Computed values

With DFT-PBEsol, we obtain for CrTi3N4 (C2/m) a net spin moment of 0.1 μB/atom. With revPBE, we obtain for PtCoNi2Al4 (P4mm) a net spin moment of 0.1 μB/atom. With hybrid DFT (HSE06), we obtain for a 2D form of chromium silicon telluride (R-3) (2 layers) a net spin moment of 0.6 μB/atom. With DFT (r2SCAN), we obtain for a thin film exposing the (110) face of titanium aluminide (about 8 Å thick ({100} on the underlying cubic axes), with Pt for the outermost Al) a net spin moment of 0.4 μB/atom. Calculations on a hcp cobalt(0001) slab (15.8 Å film) with DFT (LDA) yield a net spin moment of 1.6 μB/atom. With DFT-PBEsol, we obtain for a Cu2Ni3(110) slab (I4/mmm) (7.0 Å film) a net spin moment of 0.3 μB/atom. With RPBE, we obtain for Ga2AlTiO6 (R3) a net spin moment of 0.1 μB/atom. Calculations on the (111) surface of L12 Pd3Fe (Pm-3m) (6.6 Å film) with DFT-PBE yield a net spin moment of 1.0 μB/atom. With PBE+rVV10L+U, we obtain for a 2D form of chromium tribromide a net spin moment of 0.8 μB/atom. Calculations on V3WO8 (Pmmm) with DFT-PBE yield a net spin moment of 0.3 μB/atom. With WC, we obtain for Ni4CoFe5 (P2/m) a net spin moment of 1.7 μB/atom. With revPBE, we obtain for a B2 FeCo(110) slab (12.1 Å film) a net spin moment of 2.3 μB/atom.